Simulation summary

| Crystal | Space group | Case | Theory | max. Li insertion strain (fully filled) [%] | Li intercalation capacity [mAh/g] |
|---|---|---|---|---|---|
| O3V2 | Fddd, #70 | element: Li | r²SCAN | 2.8 | 87 |